CdSc2Se4 (Fd-3m), Se on Cd's site, in the growth that favours it most by r2SCAN+rVV10 with HSE06 band edges (remark: further charges may be stable) -> formation energy with Fermi level at valence band top (charge +2) 0.79 eV, formation energy with Fermi level at valence band top (charge +1) 0.96 eV, formation energy with Fermi level at valence band top (charge 0) 1.18 eV
hexagonal CaIn₂P₂ (P6₃/mmc, #194), carbon on the phosphorus site, Δμ at the growth limit of lowest defect ΔHf by r2SCAN with HSE06 band edges -> formation energy with Fermi level at valence band top (charge 0) 2.14 eV, formation energy with Fermi level at valence band top (charge -1) 2.15 eV
triclinic CuO₆Y₃ (P-1, #2), yttrium self-interstitial, in equilibrium with the host's decomposition products by r2SCAN with HSE06 band edges (remark: further charges may be stable) -> formation energy with Fermi level at valence band top (charge +2) 0.06 eV, formation energy with Fermi level at valence band top (charge +1) 2.19 eV
hexagonal CdTe (cadmium(II) telluride) (P6₄22, #181), fluorine on the tellurium site, Δμ at the growth limit of lowest defect ΔHf by r2SCAN+rVV10 with HSE06 band edges -> formation energy with Fermi level at valence band top (charge +1) 0.63 eV, formation energy with Fermi level at valence band top (charge 0) 1.54 eV, formation energy with Fermi level at valence band top (charge -1) 2.62 eV
Na2HfSi2O7 (P-1), O vacancy, site 2i at 0.32 0.78 0.04, in the growth that favours it most by r2SCAN with HSE06 band edges -> formation energy with Fermi level at valence band top (charge +2) -5.52 eV, formation energy with Fermi level at valence band top (charge +1) -1.67 eV, formation energy with Fermi level at valence band top (charge 0) 1.33 eV, formation energy with Fermi level at valence band top (charge -1) 7.45 eV
Ruddlesden–Popper NaNdO₄Ti (P4/nmm, #129), magnesium on the neodymium site, Δμ at the growth limit of lowest defect ΔHf by r2SCAN with HSE06 band edges (remark: further charges may be stable; The perfect crystal gains by a distortion that a defect or a carrier set off in another calculation, so it is probably unstable at 0 K, and these numbers are for the undistorted form) -> formation energy with Fermi level at valence band top (charge 0) 2.59 eV, formation energy with Fermi level at valence band top (charge -1) 3.89 eV
monoclinic AsCa₆PSb₂ (P2₁/c, #14), erbium on the calcium site, Wyckoff position 4e (0.37, 0.05, 0.25), at the chemical potential limit most favorable to the defect by r2SCAN+rVV10 with HSE06 band edges -> formation energy with Fermi level at valence band top (charge +1) 0.00 eV, formation energy with Fermi level at valence band top (charge 0) 1.57 eV, formation energy with Fermi level at valence band top (charge -1) 3.51 eV
monoclinic BiCa₂GaO₆ (P2₁/c, #14), gallium antisite on the bismuth site, in equilibrium with the host's decomposition products by r2SCAN with HSE06 band edges -> formation energy with Fermi level at valence band top (charge +3) 0.12 eV, formation energy with Fermi level at valence band top (charge +2) -0.29 eV, formation energy with Fermi level at valence band top (charge +1) 0.70 eV, formation energy with Fermi level at valence band top (charge 0) 2.14 eV, formation energy with Fermi level at valence band top (charge -1) 3.88 eV, formation energy with Fermi level at valence band top (charge -2) 5.37 eV
černýite (copper cadmium tin sulphide), lithium on the cadmium site, Δμ at the growth limit of lowest defect ΔHf by r2SCAN with HSE06 band edges -> formation energy with Fermi level at valence band top (charge 0) 0.78 eV, formation energy with Fermi level at valence band top (charge -1) 0.84 eV
monoclinic Mg₆SSe₅ (C2/m, #12), fluorine on the selenium site, at (0, 0.33, 0), Wyckoff 4g, synthesis conditions most conducive to this defect by r2SCAN with HSE06 band edges -> formation energy with Fermi level at valence band top (charge +1) -1.11 eV, formation energy with Fermi level at valence band top (charge 0) 1.65 eV, formation energy with Fermi level at valence band top (charge -1) 5.12 eV
diamond-cubic germanium, gold interstitial, Δμ at the growth limit of lowest defect ΔHf by r2SCAN with HSE06 band edges -> formation energy with Fermi level at valence band top (charge +3) 3.15 eV, formation energy with Fermi level at valence band top (charge +2) 2.86 eV, formation energy with Fermi level at valence band top (charge +1) 2.38 eV, formation energy with Fermi level at valence band top (charge 0) 3.14 eV
monoclinic Bi₂CaO₄ (C2/c, #15), calcium antisite on the bismuth site, Wyckoff position 8f (0.08, 0.26, 0.99), at the chemical potential limit most favorable to the defect by r2SCAN with HSE06 band edges -> formation energy with Fermi level at valence band top (charge +1) 0.93 eV, formation energy with Fermi level at valence band top (charge 0) 1.83 eV, formation energy with Fermi level at valence band top (charge -1) 2.78 eV
tetragonal Ca₂Ge₇O₁₆ (P-4b2, #117), promethium on the calcium site, Δμ at the growth limit of lowest defect ΔHf by r2SCAN with HSE06 band edges (remark: further charges may be stable) -> formation energy with Fermi level at valence band top (charge +1) -3.38 eV
tetragonal AsCa₄OP (I4mm, #107), missing arsenic atom, Δμ at the growth limit of lowest defect ΔHf by r2SCAN with HSE06 band edges (remark: further charges may be stable) -> formation energy with Fermi level at valence band top (charge +3) -2.03 eV, formation energy with Fermi level at valence band top (charge +2) -1.85 eV, formation energy with Fermi level at valence band top (charge +1) -0.89 eV, formation energy with Fermi level at valence band top (charge 0) 1.14 eV
rhombohedral Ge₂SeTe (R3m, #160), gallium on the germanium site, Wyckoff position 3a at (0, 0, 0.17), chemical potentials most favourable to the defect by r2SCAN+rVV10 with HSE06 band edges -> formation energy with Fermi level at valence band top (charge 0) 0.80 eV, formation energy with Fermi level at valence band top (charge -1) 0.81 eV
scheelite-type yttrium vanadate, fluorine on the oxygen site, Δμ at the growth limit of lowest defect ΔHf by r2SCAN with HSE06 band edges -> formation energy with Fermi level at valence band top (charge +1) -2.30 eV, formation energy with Fermi level at valence band top (charge 0) 0.58 eV